Computed values

## monoclinic Nb$_6$Si$_5$ (C2/c), neutral Si vacancy (VSi) (next to 8 Nb and 2 Si), 44-atom cell, Si-rich
GGA-PBEsol results
formation enthalpy: 3.0 eV

## monoclinic ordered Cs$_{0.4}$Li$_{0.6}$I (010) surface (C2/m), 4.7 Å film
HSE results
calculated E$_{gap}$: 5.1 eV

## Rh2Pd13 (P-1), Cu substituting for Rh, 1 in 4
HISS results
remark: doubtful: the cell isn't fully relaxed
density of states N(E) averaged over approximately E$_F$ ± 0.4 eV: 0.402 states/eV per atom
spin polarisation of the electronic states near the Fermi level: -60.56 %
total spin moment m$_s$ of the cell: 15.87 μB
highest spin moment of any atom: 1.790 μB

## trigonal CdGeTeO$_6$ (11$\bar{2}$0) surface (P312), 5.1 Å film
HISS results
calculated E$_{gap}$: 4.0 eV

## Bi2Sb2SeTe5 (P2/m)
PET-OMat-S+D3(BJ) (machine-learned potential) results
formation energy: -0.2 eV per atom

## Hg3ZnTe4 (Amm2)
HSE results
calculated width of the largest electronic gap close to E$_F$: 0.348 eV
calculated HOMO-LUMO energy gap ΔE$_{HL}$: 0.348 eV

## monoclinic Ta$_3$WS$_7$Se (Cm)
r²SCAN results
density of states N(E) averaged over approximately E$_F$ ± 0.4 eV: 0.485 states/eV per atom

## tetragonal MgScCo$_4$B$_4$ (P4/mmm)
r²SCAN results
lattice parameter a: 3.457 Å
cell length c: 8.257 Å

## tetragonal Y$_3$NbRu$_4$ (110) surface (P4/mmm), 4.6 Å film
GGA-PBEsol results
specific surface energy: 1.5 J/m2

## monoclinic MgSnSi$_2$O$_6$ (001) surface (C2/c), 5.1 Å film
rev-vdW-DF2 results
remark: doubtful: it includes the strain energy of another functional's geometry
specific surface energy: 0.8 J/m2

## monoclinic OsRuP$_4$ (P2/m)
HSE results
calculated lowest direct bandgap: 1.819 eV
hole eff. mass (directional harmonic avg.): 0.339 m_0

## triclinic ordered PbHf$_{0.5}$Ti$_{0.5}$O$_3$ (P$\bar{1}$), Se on the O site (SeO) (site 6 of 6), 1 in 24
CAM-B3LYP results
calculated width of the largest electronic gap close to E$_F$: 6.547 eV
calculated HOMO-LUMO energy gap ΔE$_{HL}$: 6.547 eV

## Sc5Fe2Cu (Fmmm)
PBEsol+DMFT results
largest long-lived d-shell local moment in the paramagnetic state: 0.406 μB
maximum instantaneous local moment of a d shell: 1.799 μB

## monoclinic ordered WGe$_{0.5}$Si$_{1.5}$ (P2$_1$/m), neutral Ge vacancy (VGe), 24-atom cell
r²SCAN results
average displacement of first-nearest-neighbor atoms away from the defect site: -0.048 Å
largest host-atom relaxation distance: 0.149 Å

## ScNiC2 (P4/nmm), (100) surface, 8.3 Å film
r²SCAN results
calculated E$_{gap}$: 0.0 eV

## monoclinic Hf$_3$TaSe$_8$ (P2/m), two-dimensional (2D) nanosheet, 2 layers
r2SCAN+SOC results
electron work function: 5.0 eV

## HfS2Cl2 (C2/m)
DFT-LDA results
remark: doubtful: it includes the strain energy of another functional's geometry
formation energy: -1.6 eV per atom

## cubic MgTl$_2$MnF$_6$ (Fm$\bar{3}$m)
r2SCAN+rVV10 results
highest spin moment of any atom: 4.440 μB

## tetragonal TaNb$_2$Mo$_3$ (110) surface (P4/mmm), 6.8 Å film
r²SCAN results
calculated E$_{gap}$: 0.0 eV

## YBr3, sheet
DFT-LDA results
CBM depth below vacuum: 3.5 eV

## trigonal CoAgAl$_3$ (P3m1), Si on the Al site (SiAl) (9-fold site), 1 in 27
r²SCAN results
density of states N(E) averaged over approximately E$_F$ ± 0.4 eV: 0.273 states/eV per atom

## monoclinic BaSrLaO$_3$ (C2/c)
HSE results
density of states N(E) averaged over approximately E$_F$ ± 0.4 eV: 0.217 states/eV per atom

## epsilon1-tricopper germanide
r²SCAN results
density of states N(E) averaged over approximately E$_F$ ± 0.2 eV: 0.265 states/eV per atom

## orthorhombic ScAgSe$_2$ (010) surface (P2$_1$2$_1$2$_1$), 9.8 Å film
HSE results
average nearest-neighbor distance ⟨d$_{NN}$⟩: 2.587 Å
slab thickness between the outermost nuclei: 10.24 Å
separation of the closest pair of atoms: 2.517 Å